Computed values

Calculations on YNi3Sn2 in P-62m with r2SCAN yield an average volume per atom of 17.3 Å³/atom.
With r2SCAN+U, we obtain for Ba4CaCu2Cr4F28 in C2 an average volume per atom of 13.8 Å³/atom.